Simulation summary

Al1 Cu2 Mn1 in Fm-3m, constrained to the MnNi2Al lattice by vdW-DF-C09 => density of states within about 0.2 eV of the Fermi level 0.353 states/eV per atom, mean Fermi velocity 7.017 10⁵ m/s, spin polarisation near the Fermi level -5.48 %, largest spin moment on one atom 3.098 μB; vs measured: unstrained Al1 Cu2 Mn1 (Heusler, Fm-3m): ordered moment 4 μB (for Mn)
Cd1 La1 Si1 in P63/mmc by PET-OMat-S (machine-learned potential) => shear modulus (Hill average) 35.50 GPa, Young's modulus (Hill average) 89.10 GPa, elastic constant C11 120.7 GPa, elastic constant C12 31.94 GPa, elastic constant C13 49.55 GPa, elastic constant C33 62.59 GPa
Ca4 Mg1 S3 Te2 in Imm2 by HISS => volume 26 Å³/atom
Ti2VC3 in Immm by PET-OMat-S (machine-learned potential) => lowest optical phonon at the zone centre (negative if imaginary) 220.6 cm⁻¹
Ag1 Cl6 Cs1 Sn1 in P312, applied [11-20]–[1-100] shear of +4.5% by GW (G0W0@HSE06) => theoretical smallest direct gap 4.893 eV
Ag1 Pd1 Y2 in P4/mmm by MS1 (remark: doubtful) => mean Fermi velocity 5.262 10⁵ m/s
K1 Li2 P1 in Fm-3m by DFT (PBEsol) => hole mass (harmonic mean over directions) 0.325 m_e, elastic constant C11 80.14 GPa, elastic constant C12 11.28 GPa, elastic constant C44 -0.14 GPa, shear modulus (Hill average) 7.29 GPa
calcium ferrite-type CaAl2O4 in Pnma by HSE06+BSE => refractive index at 589 nm with excitons 1.867; vs measured: CaAl2O4 (P21/c): refractive index 1.643 (at 589 nm)